| Compound | Symmetry | System | observed | Functional | Remark | Result |
|---|---|---|---|---|---|---|
| tetragonal CuPdSc2 | P4/mmm | same cell size and shape as Sc2PdAg | - | HSE | - | calculated band gap 0.0 eV |
| tetragonal BiGd2O2 | I4/mmm | -2% biaxial strain parallel to (001) | - | r²SCAN | - | volume 20 Å³/atom |
| trigonal In3Pd2 | P-3m1 | +2.4% strain along [0001], no Poisson relaxation | - | GGA-PBEsol | - | calculated band gap 0.0 eV |
| monoclinic titanium disulphide (TiS2) | C2/m | same cell size and shape as ZrS2 | unstrained TiS2 (P-3m1): band gap = 0.2 eV (approximate, degenerate semiconductor) | HSE12 | - | calculated band gap 1.2 eV |
| α-B | R-3m | - | - | HSE12s | without LO-TO splitting | highest zone-center phonon frequency 1225 cm-1 |
| rhombohedral Si5Sn3 | R3m | under 2 GPa | - | GGA-PBEsol | without LO-TO splitting | highest zone-center phonon frequency 468 cm-1 |
| KInF2Cl2 | P4/mmm | - | - | HSE06+BSE | - | median energy of the optical transitions 8.502 eV |
| orthorhombic cobalt monoboride (CoB) | Cmcm | [010], [100] shear strain component = +2.25% | - | SCAN+rVV10 | - | density of states within about 0.2 eV of the Fermi level 0.312 states/eV per atom; mean Fermi velocity 3.353 10⁵ m/s; energy relative to the unstrained cell 1.830 meV/atom; shear stress 3.762 GPa |